Computed values

CoSr2SbO6 (P21/c); r²SCAN+U; magnitude of the spin contribution to the cobalt magnetic moment in the presence of SOC: 2.98 Bohr magnetons
IrCr (Pmma); r2SCAN; magnitude of the spin contribution to the chromium magnetic moment in the presence of SOC: 2.38 Bohr magnetons
Au6MnTi (C2/m); r2SCAN; magnitude of the spin contribution to the manganese magnetic moment in the presence of SOC: 4.34 Bohr magnetons; net spin magnetic moment including spin–orbit interaction: 4.52 μB per formula unit
V2Co3Pt (Cmmm); r2SCAN; magnitude of the spin contribution to the cobalt magnetic moment in the presence of SOC: 1.51 Bohr magnetons
PuO2(SO4) (P21/c); r²SCAN+U; magnitude of the spin contribution to the plutonium magnetic moment in the presence of SOC: 1.50 Bohr magnetons; net spin magnetic moment including spin–orbit interaction: 1.86 μB per formula unit
BiCoO5P (P21/c); r²SCAN+U; magnitude of the spin contribution to the cobalt magnetic moment in the presence of SOC: 2.60 Bohr magnetons
PaTlRbCl6 (P-31c); r²SCAN+rVV10; magnitude of the spin contribution to the protactinium magnetic moment in the presence of SOC: 0.85 Bohr magnetons; net spin magnetic moment including spin–orbit interaction: 0.93 μB per formula unit
TaAmSr2O6 (P21/c); r2SCAN; magnitude of the spin contribution to the americium magnetic moment in the presence of SOC: 5.17 Bohr magnetons; net spin magnetic moment including spin–orbit interaction: 5.83 μB per formula unit
CuIrNi6 (P4/mmm); r2SCAN; magnitude of the spin contribution to the nickel magnetic moment in the presence of SOC: 0.80 Bohr magnetons; magnitude of the spin contribution to the iridium magnetic moment in the presence of SOC: 0.85 Bohr magnetons; net spin magnetic moment including spin–orbit interaction: 5.25 μB per formula unit
ZnMnSnO4 (Imma); r²SCAN+U; magnitude of the spin contribution to the manganese magnetic moment in the presence of SOC: 4.21 Bohr magnetons
Ra2ScNpO6 (Fm-3m); r2SCAN; magnitude of the spin contribution to the neptunium magnetic moment in the presence of SOC: 1.69 Bohr magnetons
Cm5Tc2O12 (C2/m); r2SCAN; size of the spin moment μ_S per curium atom with spin-orbit interaction included: 6.16 Bohr magnetons; magnitude of the spin contribution to the technetium magnetic moment in the presence of SOC: 0.96 Bohr magnetons
ZnPt8Ni2 (C2/m); r2SCAN; magnitude of the spin contribution to the nickel magnetic moment in the presence of SOC: 1.02 Bohr magnetons; magnitude of the spin contribution to the platinum magnetic moment in the presence of SOC: 0.19 Bohr magnetons; net spin magnetic moment including spin–orbit interaction: 3.39 μB per formula unit
RhPt3Ba2O12 (R-3m); r2SCAN; magnitude of the spin contribution to the platinum magnetic moment in the presence of SOC: 0.16 Bohr magnetons; magnitude of the spin contribution to the rhodium magnetic moment in the presence of SOC: 0.76 Bohr magnetons; magnitude of the spin contribution to the oxygen magnetic moment in the presence of SOC: 0.17 Bohr magnetons; net spin magnetic moment including spin–orbit interaction: 0.35 μB per formula unit
OsTlNaBr6 (P-31c); r²SCAN+rVV10; magnitude of the spin contribution to the osmium magnetic moment in the presence of SOC: 1.10 Bohr magnetons
Fe3Ca3SbSi2O14 (P321); r²SCAN+U; magnitude of the spin contribution to the iron magnetic moment in the presence of SOC: 3.84 Bohr magnetons; net spin magnetic moment including spin–orbit interaction: 5.00 μB per formula unit
Fe8WZr3 (R3m); r2SCAN; magnitude of the spin contribution to the tungsten magnetic moment in the presence of SOC: 0.21 Bohr magnetons; net spin magnetic moment including spin–orbit interaction: 16.46 μB per formula unit
UCuBr6 (C2); r²SCAN+rVV10; magnitude of the spin contribution to the uranium magnetic moment in the presence of SOC: 1.13 Bohr magnetons; net spin magnetic moment including spin–orbit interaction: 0.94 μB per formula unit
PdPt3 (I4/mmm); r2SCAN; magnitude of the spin contribution to the palladium magnetic moment in the presence of SOC: 0.00 Bohr magnetons; magnitude of the spin contribution to the platinum magnetic moment in the presence of SOC: 0.00 Bohr magnetons; net spin magnetic moment including spin–orbit interaction: 0.00 μB per formula unit
UPbCs2S4 (P2/m); r²SCAN+rVV10; magnitude of the spin contribution to the uranium magnetic moment in the presence of SOC: 1.80 Bohr magnetons
YbZr(PO4)2 (C2); r2SCAN; magnitude of the spin contribution to the ytterbium magnetic moment in the presence of SOC: 0.21 Bohr magnetons; magnitude of the spin contribution to the zirconium magnetic moment in the presence of SOC: 0.16 Bohr magnetons; net spin magnetic moment including spin–orbit interaction: 0.33 μB per formula unit
BaAuPuS3 (Cmcm); r2SCAN; magnitude of the spin contribution to the plutonium magnetic moment in the presence of SOC: 4.56 Bohr magnetons; net spin magnetic moment including spin–orbit interaction: 4.84 μB per formula unit
Ba3NiSb2O9 (P-3m1); r²SCAN+U; magnitude of the spin contribution to the nickel magnetic moment in the presence of SOC: 1.73 Bohr magnetons
Ni2BiK3O6 (C2/m); r²SCAN+U; magnitude of the spin contribution to the nickel magnetic moment in the presence of SOC: 1.71 Bohr magnetons
Cu2Pb2Br7 (C2/m); r²SCAN+rVV10; magnitude of the spin contribution to the copper magnetic moment in the presence of SOC: 0.30 Bohr magnetons
Rb2TlPuCl6 (P21/c); r²SCAN+rVV10; magnitude of the spin contribution to the plutonium magnetic moment in the presence of SOC: 4.53 Bohr magnetons; net spin magnetic moment including spin–orbit interaction: 4.85 μB per formula unit
ZnFe3Sb12 (R-3); r2SCAN; magnitude of the spin contribution to the iron magnetic moment in the presence of SOC: 1.66 Bohr magnetons
AmAlBa2O5 (P21); r2SCAN; magnitude of the spin contribution to the americium magnetic moment in the presence of SOC: 5.09 Bohr magnetons; net spin magnetic moment including spin–orbit interaction: 5.85 μB per formula unit
Na4Y3NpS8 (R-3m); r2SCAN; magnitude of the spin contribution to the neptunium magnetic moment in the presence of SOC: 3.45 Bohr magnetons; net spin magnetic moment including spin–orbit interaction: 3.87 μB per formula unit
RaCoCm2S5 (I4/mcm); r2SCAN; magnitude of the spin contribution to the cobalt magnetic moment in the presence of SOC: 2.28 Bohr magnetons; size of the spin moment μ_S per curium atom with spin-orbit interaction included: 6.54 Bohr magnetons
PuCuFrTe3 (Cmcm); r²SCAN+rVV10; magnitude of the spin contribution to the plutonium magnetic moment in the presence of SOC: 4.35 Bohr magnetons
OsAg2NaBr8 (P2/m); r²SCAN+rVV10; magnitude of the spin contribution to the osmium magnetic moment in the presence of SOC: 1.21 Bohr magnetons